compound, space group, system, functional, remark, highest phonon wavenumber at q = 0 (without LO–TO splitting) [cm-1]
tetragonal Ca2TaO4, "I4/mmm, tetragonal", at 2 GPa, r2SCAN meta-GGA, without LO-TO splitting, 716
Tl2CaF4, I4/mmm, -, HSEsol, without LO-TO splitting, 431
monoclinic PbCr2I6, "C2/m, monoclinic", -, r2SCAN+rVV10, without LO-TO splitting, 218
tetragonal SrGaN, "P4/nmm, tetragonal", -2% uniaxial strain along [100], r2SCAN meta-GGA, without LO-TO splitting, 699